formula & functional & remark & log10(k_rev/s⁻¹) at 300 °C, per site at unit coverages \\
\hline
the reaction Al(CH3)3I* → Al(CH3)3* + I* on Mo(110) & harmonic transition-state theory on rev-vdW-DF2 & this method missed its lab check on barriers; further bonds break past the saddle & 3.4 \\